At the r²SCAN on r²SCAN+rVV10 geometries level, one H2 molecule in GeSe (amorphous) (bottleneck geometry for a single cell: centre to nearest atom of the empty glass 2.11 Å, shortest guest–glass separation H···Se 2.54 Å) (remark: not checked against measurements; a learned potential made the glass) shows a barrier to permeation (highest point of the easiest path through the glass, relative to the free gas) of 0.74 eV and a barrier to diffusion (highest point of the easiest path through the glass, relative to the lowest site) of 0.75 eV.

According to r²SCAN+rVV10, one Ne atom in amorphous MgAl2O4 (at one cell's bottleneck, in a ring of 2 Al, 2 Mg and 4 O atoms, centred 1.2 Å from the nearest atom of the undisturbed glass, closest contact Ne to Mg 1.93 Å) (remark: not checked against measurements; a learned potential made the glass; bonds of the glass change) has a barrier to permeation (highest point of the easiest path through the glass, relative to the free gas) of 2.38 eV, a barrier to diffusion (highest point of the easiest path through the glass, relative to the lowest site) of 2.12 eV and a zero-point correction to the barrier to permeation of 0.05 eV.

According to rev-vdW-DF2 on r²SCAN+rVV10 geometries, one HF molecule in borosilicate glass (BSG) with 4 B atoms per 15 Si atoms (Si30B8O72 cell) (at one cell's bottleneck, in a ring of 6 Si, 2 B and 8 O atoms, centred 2.03 Å from the nearest atom of the undisturbed glass, closest contact H to O 1.54 Å) (remark: not checked against measurements; the glass is a bond-switching model) has a barrier to permeation (highest point of the easiest path through the glass, relative to the free gas) of 0.22 eV and a barrier to diffusion (highest point of the easiest path through the glass, relative to the lowest site) of 0.70 eV.

According to rev-vdW-DF2 on r²SCAN+rVV10 geometries, one triplet O2 molecule in TiSi2O6 (amorphous) (at one cell's bottleneck, in a ring of 2 Ti, 4 Si and 6 O atoms, centred 1.97 Å from the nearest atom of the undisturbed glass, closest contact O to O 2.52 Å) (remark: not checked against measurements; a learned potential made the glass; the search can miss sites where the gas takes an electron or reacts) has a barrier to permeation (highest point of the easiest path through the glass, relative to the free gas) of 0.85 eV and a barrier to diffusion (highest point of the easiest path through the glass, relative to the lowest site) of 1.09 eV.

According to r²SCAN+rVV10, one NH3 molecule in GeO2 (amorphous) (at one cell's bottleneck, in a ring of 7 Ge and 7 O atoms, centred 1.79 Å from the nearest atom of the undisturbed glass, closest contact H to O 1.69 Å) (remark: not checked against measurements; a learned potential made the glass; a lower path may be missing) has a barrier to permeation (highest point of the easiest path through the glass, relative to the free gas) of 0.15 eV, a barrier to diffusion (highest point of the easiest path through the glass, relative to the lowest site) of 1.37 eV and a zero-point correction to the barrier to permeation of 0.17 eV.

At the PBE0-D3(BJ) on r²SCAN+rVV10 geometries level, one Ne atom in SnO2 (amorphous) (at one cell's bottleneck, in a ring of 4 Sn and 4 O atoms, centred 1.66 Å from the nearest atom of the undisturbed glass, closest contact Ne to O 2.08 Å) (remark: not checked against measurements; a learned potential made the glass; bonds of the glass change) shows a barrier to permeation (highest point of the easiest path through the glass, relative to the free gas) of 2.82 eV and a barrier to diffusion (highest point of the easiest path through the glass, relative to the lowest site) of 2.22 eV.

At the rev-vdW-DF2 on r²SCAN+rVV10 geometries level, one He atom in MgSiO3 (amorphous) (remark: not checked against measurements; a learned potential made the glass) shows a barrier to permeation (highest point of the easiest path through the glass, relative to the free gas, median over 5 cells) of 1.06 eV and a barrier to diffusion (highest point of the easiest path through the glass, relative to the lowest site, median over 5 cells) of 1.00 eV.

At the r²SCAN+rVV10 level, one triplet O2 molecule in amorphous GeS2 (at one cell's bottleneck, centred 2.42 Å from the nearest atom of the undisturbed glass, closest contact O to S 2.94 Å) (remark: not checked against measurements; a learned potential made the glass; the search can miss sites where the gas takes an electron or reacts; the top is approximate, as no saddle converged) shows a barrier to permeation (highest point of the easiest path through the glass, relative to the free gas) of 0.35 eV, a barrier to diffusion (highest point of the easiest path through the glass, relative to the lowest site) of 0.61 eV and a zero-point correction to the barrier to permeation of 0.03 eV.

At the PBE0-D3(BJ) on r²SCAN+rVV10 geometries level, one Ne atom in GeSe2 (amorphous) (bottleneck geometry for a single cell: centre to nearest atom of the empty glass 2.06 Å, shortest guest–glass separation Ne···Se 2.75 Å) (remark: not checked against measurements; a learned potential made the glass; the top is approximate, as no saddle converged) shows a barrier to permeation (highest point of the easiest path through the glass, relative to the free gas) of 0.55 eV and a barrier to diffusion (highest point of the easiest path through the glass, relative to the lowest site) of 0.61 eV.

According to r²SCAN on r²SCAN+rVV10 geometries, one N2 molecule in Nb2O5 (amorphous) (at one cell's bottleneck, in a ring of 6 Nb and 6 O atoms, centred 1.72 Å from the nearest atom of the undisturbed glass, closest contact N to O 2.41 Å) (remark: not checked against measurements; a learned potential made the glass) has a barrier to permeation (highest point of the easiest path through the glass, relative to the free gas) of 2.11 eV and a barrier to diffusion (highest point of the easiest path through the glass, relative to the lowest site) of 1.84 eV.

According to r²SCAN+rVV10, one HCl molecule in hydrogenated amorphous SiC with 42 atomic percent hydrogen (simulated as Si40C44H60) (at one cell's bottleneck, in a ring of 9 Si and 9 C atoms, centred 1.63 Å from the nearest atom of the undisturbed glass, closest contact H to H 1.46 Å) (remark: not checked against measurements; the glass is a bond-switching model; for the intact gas, which may also react with the glass) has a barrier to permeation (highest point of the easiest path through the glass, relative to the free gas) of 2.15 eV, a barrier to diffusion (highest point of the easiest path through the glass, relative to the lowest site) of 2.68 eV and a zero-point correction to the barrier to permeation of 0.07 eV.

At the rev-vdW-DF2 on r²SCAN+rVV10 geometries level, one Ar atom in LaAlO3 (amorphous) (at one cell's bottleneck, in a ring of 4 Al, 2 La and 6 O atoms, centred 1.13 Å from the nearest atom of the undisturbed glass, closest contact Ar to O 2.59 Å) (remark: not checked against measurements; a learned potential made the glass; bonds of the glass change) shows a barrier to permeation (highest point of the easiest path through the glass, relative to the free gas) of 3.43 eV.